Computed values

MACE-MPA-0 (machine-learned potential) run on rock salt zirconium nitride, substitutional Hf on the Zr site, 1 of 16 replaced finished: substitutional energy = -0.19 eV
PBE run on ordered LiTa0.5Nb0.5O3 (space group R3, No. 146), substitutional Mo on the Nb site, 1 of 4 replaced finished: substitutional energy = 3.32 eV
SevenNet-l3i5 (machine-learned potential) run on NiAl (space group R-3m), Li substituting for Ni, 1 in 16 finished: substitutional energy = 0.76 eV
PBE run on GePdPtSi (space group P2_1/m, No. 11), substitutional Ga on the Ge site, 1 of 8 replaced (remark: doubtful: it includes the strain energy of another functional's geometry) finished: substitutional energy = -0.62 eV
PBEsol run on ORbSY (space group Pmm2, No. 25), substitutional Te on the S site, 1 of 8 replaced finished: substitutional energy = 1.26 eV
PBE run on In3N4Y (space group Pm-3m, No. 221), substitutional Se on the N site (next to 4 In and 2 Y), 1 of 16 replaced finished: substitutional energy = 1.00 eV
LDA run on CuAu-I ordered In0.5Ga0.5As (space group P-4m2, No. 115), substitutional Ge on the As site, 1 of 16 replaced (remark: doubtful) finished: substitutional energy = 1.01 eV
PBEsol run on zinc silicon nitride (ZnSiN2) (space group R3m, No. 160), substitutional B on the Si site, 1 of 7 replaced finished: substitutional energy = 1.40 eV
PBE run on Br2KPTi (space group P-6m2, No. 187), substitutional Sn on the P site, 1 of 7 replaced (remark: doubtful: it includes the strain energy of another functional's geometry) finished: substitutional energy = 0.57 eV
PET-OMat-S+D3(BJ) (machine-learned potential) run on SeTe5 (space group P2, No. 3), substitutional Bi on the Te site (site 3 of 3), 1 of 20 replaced finished: substitutional energy = -0.15 eV
PBEsol+D3(BJ) run on AsSb3Se3 (space group R3m, No. 160), substitutional Sn on the As site, 1 of 4 replaced (remark: doubtful: it includes the strain energy of another functional's geometry) finished: substitutional energy = -0.23 eV
r2SCAN run on C5GeSi4Sn2 (space group Cm, No. 8), substitutional B on the Si site (site 1 of 4), 1 of 12 replaced (remark: doubtful) finished: substitutional energy = 0.56 eV
PBE run on scandium nitride (ScN) (space group I4/mmm, No. 139), substitutional O on the N site, biaxial ε_∥ = -3% on (001), doping level 1/16 finished: substitutional energy = -3.23 eV
r2SCAN run on ordered Sn1.5Ge1.5N4 (space group Pm, No. 6), substitutional In on the Sn site (site 2 of 3), 1 of 6 replaced (remark: doubtful: it includes the strain energy of another functional's geometry) finished: substitutional energy = 1.58 eV
r2SCAN run on ordered CdSe0.5Te0.5 (space group P3m1, No. 156), substitutional P on the Te site, 1 of 9 replaced (remark: doubtful: it includes the strain energy of another functional's geometry) finished: substitutional energy = 1.62 eV
PBE run on Al2Zn (space group P-3m1, No. 164), substitutional Ga on the Zn site, -3% biaxial strain in the (0001) plane (cubic {111}), 1 in 9 substituted finished: substitutional energy = 0.15 eV
SevenNet-0 (machine-learned potential) run on BeCdSeTe (space group P3m1, No. 156), substitutional Sb on the Te site, 1 of 9 replaced finished: substitutional energy = 1.02 eV
vdW-DF run on NbS4W (space group P-6m2, No. 187), substitutional Sb on the Nb site, 1 of 4 replaced (remark: doubtful: it includes the strain energy of another functional's geometry) finished: substitutional energy = 5.16 eV
PBE run on ordered Ba0.5Sr0.5Si2 (space group P2/m, No. 10), substitutional Al on the Si site (site 1 of 2), 1 of 16 replaced (remark: doubtful: it includes the strain energy of another functional's geometry) finished: substitutional energy = 0.05 eV
PBEsol run on wurtzite aluminum phosphide (space group P6_3mc, No. 186), substitutional S on the P site, 1 of 18 replaced finished: substitutional energy = 0.32 eV
WC run on ordered Ge1.5Si1.5N4 (space group C2, No. 5), substitutional B on the Si site (site 2 of 2), 1 of 6 replaced (remark: doubtful: it includes the strain energy of another functional's geometry) finished: substitutional energy = 2.35 eV
PBE run on Li2IrReO6 (space group R3), Ta substituting for Re, 1 in 4 (remark: doubtful: it includes the strain energy of another functional's geometry) finished: substitutional energy = -3.27 eV
PBEsol run on ordered Ge0.1Si0.9 (space group Cm, No. 8), substitutional B on the Si site (site 3 of 9), 1 of 27 replaced (remark: doubtful) finished: substitutional energy = 0.67 eV
LAK run on CNNb2 (space group Pm, No. 6), substitutional O on the C site (site 1 of 3), 1 of 6 replaced (remark: doubtful: it includes the strain energy of another functional's geometry) finished: substitutional energy = -3.20 eV
LDA run on Ge5Si9 (space group R3m, No. 160), substitutional P on the Ge site (site 1 of 5), 1 of 15 replaced (remark: doubtful: it includes the strain energy of another functional's geometry) finished: substitutional energy = 0.31 eV
MACE-MPA-0 (machine-learned potential) run on MoSiC2 (space group P3m1), Nb substituting for Mo (site 1 of 2), 1 in 8 finished: substitutional energy = -0.63 eV
PBEsol run on W (space group Im-3m), Hf substituting for W, 1 in 32 (remark: doubtful: it includes the strain energy of another functional's geometry) finished: substitutional energy = -0.20 eV
r2SCAN+rVV10 run on tungstenite (tungsten disulfide) (space group P6_3/mmc, No. 194), substitutional Ta on the W site, 1 of 8 replaced (remark: doubtful: it includes the strain energy of another functional's geometry) finished: substitutional energy = -0.80 eV
r2SCAN run on ordered Hf0.5Zr0.5N (space group P-1, No. 2), substitutional P on the N site (next to 4 Hf and 2 Zr), 1 of 16 replaced (remark: doubtful: it includes the strain energy of another functional's geometry) finished: substitutional energy = 3.22 eV
PET-OMat-S (machine-learned potential) run on Cr2P3W (space group P-6m2, No. 187), substitutional Pb on the Cr site, 1 of 8 replaced finished: substitutional energy = 5.98 eV
PBE run on SSe3SnZr (space group Cm, No. 8), substitutional Hf on the Zr site (site 2 of 2), 1 of 6 replaced (remark: doubtful: it includes the strain energy of another functional's geometry) finished: substitutional energy = 0.04 eV
PBE run on Co2PdPtSi2 (space group P-4m2, No. 115), substitutional Zn on the Pd site, 1 of 4 replaced finished: substitutional energy = 0.63 eV